Simulation summary

crystal; space group; method; lowest optical phonon at the zone centre (negative if imaginary) [cm⁻¹]
Mn1 Pt1 Rh1 Sc1; No. 216; r2SCAN meta-GGA; 136.4